DFT results

## clean Al(111), O atom (in C5H7O2; bonded to C, and to Al of the surface; one of 2 alike) of the adsorbed product of the step Cu(acac)2 → Cu(acac)* + acac*, adsorbate coverage of 0.91 per nm²
r2SCAN ΔSCF on r2SCAN+rVV10 geometries results
remark: its lab check passed, but had no case like this; the product may have lower forms
BE(O 1s) relative to the Fermi edge with single-line experimental calibration: 531.79 eV